First-principles data

Q: What does PBEsol ΔSCF on r²SCAN geometries give for a Be_In-V_P pair in zinc-blende InP (charge +2, atom: In with 3 P at 2.49 to 2.50 Å, 3.1 Å from the defect) (remark: such values missed their lab check, which had only other elements; one k-point can split like atoms by about 0.3 eV)?
A: The ΔE_B(In 3d) relative to the perfect crystal is 0.93 eV.

Q: What does r²SCAN ΔSCF give for an In atom (with a share of the trapped electrons; neighbours O at 2.11 and 2.16 Å; nearest metal Ga at 3.18 Å; 2.97 Å from the defect) at interstitial H (charge -1; as a hydroxyl; nearest metals Ga at 2.3 Å, Zn at 2.4 Å, In at 3.0 Å, Ga at 3.1 Å and In at 3.1 Å) in amorphous In-Ga-Zn oxide (In:Ga:Zn = 1:1:2) (remark: not checked against measurements; a learned potential made the glass; it may ionize in a larger cell; metals trap two of the electrons, and in HSE06 such forms are almost never as stable as charge +1; without the cell's charged background, about 0.2 eV higher per unit of positive charge)?
A: The XPS chemical shift ΔE_b of the In 3d level relative to its mean in the defect-free film is -0.80 eV.

Q: What does HSE06 ΔSCF give for an In atom (bonded to 6 O at 2.01 to 2.42 Å; 2.7 Å from the defect's centre; 2.6 Å into the amorphous InGa3Zn2O8 from the interface) at an O vacancy with added N (charge +5; 0.3 Å into the amorphous InGa3Zn2O8 from the interface) in a stack of amorphous HfO2 on an amorphous InGa3Zn2O8 substrate (remark: atoms' shifts narrowly missed their lab check; one small model of the interface; includes a wider rearrangement of the stack; atoms move off their sites)?
A: The change in the same atom's In 3d binding energy on introducing the defect is 0.98 eV.

Task: estimate the r²SCAN ΔSCF result for an In atom (with a share of the trapped electrons; neighbours O at 2.05, 2.16, 2.20, 2.31 and 2.42 Å; nearest metal Zn at 2.98 Å; 2.14 Å from the defect) at an O vacancy with one H 3.4 Å away (charge -1; as H on metal; the missing O was bonded to 1 In, 1 Ga and 2 Zn; the metals nearest to the vacant site are In at 1.4 Å, In at 2.1 Å, In at 2.1 Å, Zn at 3.0 Å and Ga at 3.4 Å) in amorphous 4:2:3 indium-gallium-zinc oxide (remark: not checked against measurements; a learned potential made the glass; metals trap two of the electrons, and in HSE06 such forms are almost never as stable as charge +1; without the cell's charged background, about 0.2 eV higher per unit of positive charge).
Answer: XPS chemical shift ΔE_b of the In 3d level relative to its mean in the defect-free film -0.49 eV